{"compound": "initially unpassivated, dimerized silicon (100) in the buckled p(2×2) structure, after adsorbing 6.8 iodine atoms per nm²", "system": "reaction HI(g) → I(surface) + 1/2 H2(g), periodic surface cell, 1.18 nm² in area", "method": "rev-vdW-DF2//r²SCAN+rVV10", "remark": "r2SCAN+rVV10 missed its lab check on metals", "mean reaction energy between zero coverage and this coverage [eV]": -1.74}
{"compound": "reaction Ru(C2H5)Cp(CO)2* → Ru(CH3CH)Cp(CO)2* + H* on Ru(10-15) precovered with 8.9 O per nm²", "system": "slab area 1.69 × 10⁻¹⁴ cm² per cell", "method": "rev-vdW-DF2", "remark": "this method missed its lab check on clean surfaces' barriers; the layer rearranges into a higher form than its reference, and a lower one may exist; the layer has a lower arrangement that the search missed; the search may have missed a lower arrangement of the layer", "energy barrier for the surface reaction from the adsorbed initial state [eV]": 0.93}
{"compound": "α-Al2O3", "space_group": "R-3c", "system": "Cl on O's site next to Cl on O's site, in its lowest form at each charge", "method": "DD-r²SCAN", "remark": "not checked against measurements", "defect relaxation volume in charge state +2 at EF = E_VBM [Å^3]": 24.7, "trace of the relaxation volume tensor for q = +2, EF at the CBM [Å^3]": 40.8, "∂E^f/∂ε_biax, (001) plane, tensile ε > 0, q = +2, EF = VBM [meV/%]": -411, "strain derivative of the defect formation energy for uniaxial stress along [100] (tensile strain positive), charge state +2, EF at the VBM, minimum over defect orientations [meV/%]": -175, "max. dE_f/dε over orientations (uniaxial stress ∥ [100], tensile ε > 0, q = +2, EF = E_VBM) [meV/%]": -124}
{"compound": "non-crystalline GeS2", "system": "reaction Ge-S + HCl → Ge-Cl + H-S of one molecule with one Ge-S bond, for one representative 2.21 Å Ge–S bond, attacked Ge coordinated by 4 S, leaving S by 2 Ge, Ge–S–Ge angle 98°", "method": "rev-vdW-DF2 on r²SCAN+rVV10 geometries", "remark": "the same calculation in r2SCAN+rVV10 missed its lab check on reaction energies; a learned potential made the glass; other bonds change too", "E(product) − E(empty glass) − E(free molecule) [eV]": 0.02}
{"compound": "non-crystalline ZnSnO3", "system": "reaction Zn-O + NH3 → Zn-NH2 + H-O of one molecule with one Zn-O bond, site: one bond selected for low TS energy, length: 2.01 Å, attacked Zn neighbours: 4 O, leaving O neighbours: 2 Sn + 1 Zn, angles to the bond at O: 98°, 132°", "method": "r²SCAN on r²SCAN+rVV10 geometries", "remark": "the same calculation in r2SCAN+rVV10 missed its lab check on reaction energies; a learned potential made the glass; other bonds change too; the search is unsure in glasses with a metal; the energy may include a settling of the glass", "E(product) − E(empty glass) − E(free molecule) [eV]": 0.86}
{"compound": "RhCl(PF3)2_ads + BH2_ads → Rh(PF3)2_ads + BH2Cl_ads over Rh(211)", "method": "r²SCAN+rVV10//rev-vdW-DF2", "remark": "the same calculation in rev-vdW-DF2 missed its lab check; a bond is so stretched that an adsorbate may be little more than its pieces; the barrier may be far too high, as the path may not begin at the reactant's lowest pose; the path may not begin at the reactant's pose; no saddle, as the path falls straight to the products; the slab's lower magnetic state isn't used", "top of the proposed energy profile, referenced to the individually adsorbed reactants [eV]": 0.86}
{"compound": "β-Si3N4(0001) with 6.0 NH2 and 6.0 NH per nm²", "system": "N atom (in C2H7NSi; bonded to 2 C and Si) of the adsorbed product of the step N-SiH(NMe2)2* + H → N-SiH(NMe2)* + HNMe2 (earlier: SiH(NMe2)3 binds at N-H and loses NMe2 as HNMe2), coverage 0.67 per nm²", "method": "HSE06 ΔSCF on r²SCAN+rVV10 geometries", "remark": "not checked against measurements; the product may have lower forms", "chemical shift ΔEb of the N 1s core level relative to N with 2 C and one Si as bonded neighbours in an isolated HSi(NMe2)3 molecule [eV]": -1.01}
{"compound": "In2O3 (Ia-3) with P on 3.12% of the In sites (9.5×10²⁰ cm⁻³)", "system": "periodic array of neutral dopants, site beside 6 O, at the undoped r2SCAN lattice, site symmetry 2, no spin-orbit coupling", "method": "DFT-r2SCAN", "remark": "not checked against measurements", "cell volume times rms matrix element of the dopant potential between conduction states separated by 0.62 Å⁻¹ and lying 1.21 eV from the band edge [eV Å³]": 5}
{"compound": "bare TiN(100)", "system": "reaction TiCl4 → TiCl3* + Cl* (dissociative adsorption), 1.16 nm² cell", "method": "transition-state theory on rev-vdW-DF2//r²SCAN+rVV10", "remark": "r2SCAN+rVV10 missed its lab check on barriers; a structure isn't fully relaxed", "base-10 logarithm of the rate constant (s⁻¹) at 100 °C, with the adsorbed state as the initial state": -3.0, "base-10 logarithm of the rate constant (s⁻¹) at 200 °C, with the adsorbed state as the initial state": 0.5, "base-10 logarithm of the rate constant (s⁻¹) at 300 °C, with the adsorbed state as the initial state": 2.8, "base-10 logarithm of the rate constant (s⁻¹) at 400 °C, with the adsorbed state as the initial state": 4.4}
{"compound": "H2O2(ads) → 2 OH(ads) on Mo(110) with 8.9 preadsorbed Cl atoms per nm²", "system": "slab area 1.12 × 10⁻¹⁴ cm² per cell", "method": "harmonic transition-state theory on RPBE//rev-vdW-DF2", "remark": "the barrier may be too high, as the path starts above the reactants' lowest state; the layer rearranges into a higher form than its reference, and a lower one may exist; the saddle is mainly another motion than the bond's breaking", "log₁₀ of the reaction probability per gas-surface collision at 300 °C, without blocking by the layer": -16.3}
{"compound": "orthorhombic HfO2 (hafnium dioxide)", "space_group": "No. 29", "system": "Sc substitutional on Hf adjacent to a N substitutional on O, most stable configuration of each charge state", "method": "DFT-HSE06", "remark": "the supercell may bias an open shell's anisotropy; its two charges lie on unlike sites or axes; not checked against measurements", "(+2/+1) charge transition level above the VBM at -1.5% hydrostatic volume change [eV]": 1.971, "(+2/+1) charge transition level above the VBM at +1.5% hydrostatic volume change [eV]": 1.942, "(+2/+1) charge transition level above the VBM at -2% biaxial strain in the (001) plane [eV]": 1.846, "(+2/+1) charge transition level above the VBM at +2% biaxial strain in the (001) plane [eV]": 2.074, "CTL (+2/+1) referenced to the valence band edge at -1% strain, uniaxial loading along [100] [eV]": 1.924, "CTL (+2/+1) referenced to the valence band edge at +1% strain, uniaxial loading along [100] [eV]": 1.983}
{"compound": "Si-Cl bond cleavage in Si(SiH3)3-Cl (cluster model of halogen-etched Si) by aqueous OH⁻", "system": "4 additional explicit H₂O, etchant at 1 mol L⁻¹, associative reaction path", "method": "ωB97M-V/SMD//B3LYP-D4", "remark": "this method missed its lab check; rough, as its top isn't a saddle", "gas-phase electronic energy term in the Gibbs free energy barrier ΔG‡ at 25 °C [kJ mol⁻¹]": -62.3, "contribution of implicit solvation to the free energy of activation at 25 °C [kJ mol⁻¹]": 39.5, "ZPE correction to the activation free energy at 25 °C [kJ mol⁻¹]": 4.4, "thermal contribution to the activation enthalpy (excluding zero-point energy) at 25 °C [kJ mol⁻¹]": 2.3, "entropy term (-TΔS) of the free energy barrier at 25 °C [kJ mol⁻¹]": 45.8}
{"compound": "zinc-blende boron arsenide", "system": "Be_i diffusion, path: the lowest for long-range travel, charge +2", "method": "DFT-PBEsol", "remark": "not checked against measurements", "lowest principal component of the activation elastic dipole tensor, transition state minus the orientation average of the ground state (positive if the crystal expands) [eV]": 0.3, "middle eigenvalue of ΔP = P_saddle − ⟨P_ground state⟩, with ⟨ ⟩ the average over orientations (positive for lattice expansion) [eV]": 3.0, "largest principal value of the saddle-point elastic dipole tensor relative to the orientationally averaged ground-state dipole tensor (positive for lattice expansion) [eV]": 3.0}
{"compound": "the reaction TiCpCl3(g) + 7/4 Si2H6(g) → TiSi2(s) + CpH(g) + 3/2 SiCl2(g) + 19/4 H2(g)", "method": "ωB97M(2) with measured sublimation enthalpies and rev-vdW-DF2's formation energy of the solid", "remark": "the same calculation in ωB97M-V missed its lab check", "ΔH_rxn(298 K) [eV]": 2.03}
{"compound": "adsorbate-free Al(111)", "system": "reaction InMe3 → InMe2* + Me* (dissociative adsorption), slab model with a 1.10 nm² lateral cell", "method": "rev-vdW-DF2//r²SCAN+rVV10", "remark": "r2SCAN+rVV10 missed its lab check on barriers", "activation energy from the adsorbed state [eV]": 0.08, "ΔETS with reactants at infinite separation as reference [eV]": -0.63, "reverse activation barrier Ea(rev) [eV]": 0.50, "overall kinetic barrier (largest cumulative energy climb between any state and a later one) [eV]": 0.08}
{"compound": "rhombohedral LN", "space_group": "No. 161", "system": "interstitial F atom", "method": "DFT-r2SCAN", "remark": "the spin is unsure; a lower state may be missing; the guest may have taken a host atom's site", "number of unpaired electrons in the +3 charge state": 0.0, "number of unpaired electrons in the +2 charge state": 1, "number of unpaired electrons in the +1 charge state": 0.0}
{"compound": "otherwise H-covered 3C-SiC(001)-2×1", "system": "reaction SiH3CH3(g) → SiH2CH3* + H* (dissociative adsorption) at the two atoms of one dimer (bare Si and bare Si), 1.52 nm² cell", "method": "transition-state theory on r²SCAN+rVV10", "remark": "this method missed its lab check on barriers", "log10 of the number of barrier crossings per second per free site from the gas at 1 Torr, 1100 °C": 3.4, "log10 of the number of barrier crossings per second per free site from the gas at 1 Torr, 1350 °C": 3.2, "log10 of the number of barrier crossings per second per free site from the gas at 1 Torr, 1600 °C": 3.1, "base-10 logarithm of the rate constant (s⁻¹) at 1100 °C, with the adsorbed state as the initial state": 12.0, "base-10 logarithm of the rate constant (s⁻¹) at 1350 °C, with the adsorbed state as the initial state": 12.1, "base-10 logarithm of the rate constant (s⁻¹) at 1600 °C, with the adsorbed state as the initial state": 12.2}
{"compound": "amorphous In2O3 (a-In2O3)", "system": "O atom (bonded to 3 In; 3.62 Å from the defect) at interstitial H (charge +1; as a hydroxyl; nearest metals In at 2.5 Å, In at 2.6 Å, In at 2.6 Å, In at 3.0 Å and In at 3.4 Å)", "method": "DFT-r2SCAN", "remark": "such values missed their lab check; a learned potential made the glass", "¹⁷O QCC (C_Q) [MHz]": 4.86, "quadrupolar asymmetry": 0.78}
{"compound": "hexagonal Ti3SiC2 (titanium silicocarbide)", "space_group": "No. 194", "system": "Os diffusion by exchange with a vacancy, Si-site substitutional–vacancy pair, vacancy also on the Si site", "method": "RPBE on r²SCAN geometries", "remark": "not checked against measurements; the host rearranges differently round the pair and the lone vacancy", "impurity–vacancy binding energy (positive if attractive) [eV]": 0.01}
{"compound": "borophosphosilicate glass (Si28B6P4O75, B:P:Si = 3:2:14)", "system": "reaction Si-O + CH3OH → Si-OCH3 + H-O of one molecule with one Si-O bond, scissile bond 1.66 Å, one site picked for a low-lying TS, Si reaction center bound to 4 O, departing O bound to 1 P and 1 Si at 123° from the scissile bond", "method": "r²SCAN+rVV10", "remark": "the glass is a bond-switching model; other bonds change too; includes a lasting rearrangement of the glass", "ZPE correction to the energy of the reactant complex (relative to the isolated molecule and pristine glass) [eV]": 0.07, "zero-point contribution to the energy of reaction (referenced to the isolated molecule and pristine glass) [eV]": 0.06}
{"compound": "non-crystalline SnO2", "system": "reaction Sn-O + NH3 → Sn-NH2 + H-O of one molecule with one Sn-O bond, lowest among the bonds of this kind examined", "method": "r²SCAN+rVV10", "remark": "barely checked against measurements; a learned potential made the glass; probably about 0.2 eV too low, to judge by coupled cluster on molecules; the search is unsure in glasses with a metal; the attacked bond doesn't fully break", "energy of the transition state with respect to the separated reactants (free molecule and glass) [eV]": 0.03}
{"compound": "Ir(CH2CHCH2)(CO)3* → Ir(CH2CHCH2)(CO)2* + CO* on Ir(111) precovered with 7.4 O atoms/nm²", "system": "slab area 1.61 × 10⁻¹⁴ cm² per cell", "method": "optB88-vdW//rev-vdW-DF2", "remark": "the same calculation in rev-vdW-DF2 missed its lab check on clean surfaces' barriers; the clean surface's value is doubtful", "transition-state destabilization relative to the clean surface, both energies referenced to the gas (positive = less stable) [eV]": 1.33}
{"compound": "hexagonal HfB2 (hafnium diboride)", "space_group": "No. 191", "system": "(10-10) surface plane, AlB2-type, 16.3 Å thick slab, relaxed (1×1) surface cell, cleaved between atomic layers 0.91 Å apart, opposite faces Hf- and B-terminated, topmost Hf atom of the Hf-terminated face", "method": "DFT-r2SCAN", "remark": "r2SCAN probably overstates the clean faces' magnetism", "vertical shift from the bulk lattice site (positive towards the vacuum) [Å]": -0.07, "in-plane displacement from the bulk position [Å]": 0.00, "Bader charge [e]": 1.31, "shortest Hf-B interatomic distance [Å]": 2.45}
{"compound": "amorphous Y2Si2O7", "system": "reaction Si-O + NH3 → Si-NH2 + H-O of one molecule with one Si-O bond, at one 1.67 Å bond picked as typical, with the attacked Si bonded to 4 O, and the leaving O to 2 Si at an angle of 123° to the bond, in the product", "method": "r²SCAN+rVV10", "remark": "a learned potential made the glass; other bonds change too", "Bader charge on the attacked Si atom [e]": 3.19, "Bader charge on the leaving O atom [e]": -1.46, "QTAIM charge of the molecule's N atom [e]": -1.70, "q_Bader(transferred H) [e]": 0.63}